Computed values

formula  theory  remark  result
Ni diffusion along the Σ5(210)[001] STGB in fcc Ag  RPBE  the same calculation in r2SCAN missed its lab check  relative energy of substitutional Ni, referenced to the most stable Ni state there 0.00 eV; relative energy of the substitutional Ni–vacancy pair on Ag sites, referenced to the most stable Ni state there 0.04 eV
Ni diffusion along the Σ5 (001) twist grain boundary in fcc Cu  PBEsol  the same calculation in r2SCAN missed its lab check  relative energy of substitutional Ni, referenced to the most stable Ni state there 0.00 eV; relative energy of the substitutional Ni–vacancy pair on Cu sites, referenced to the most stable Ni state there 0.69 eV
Ni diffusion in bulk fcc Al  r2SCAN  this method missed its lab check  relative energy of substitutional Ni, referenced to the most stable Ni state there 0.00 eV; relative energy of the substitutional Ni–vacancy pair on Al sites, referenced to the most stable Ni state there 0.74 eV; ΔE of the Ni interstitial or interstitialcy vs. the most stable Ni configuration there 1.17 eV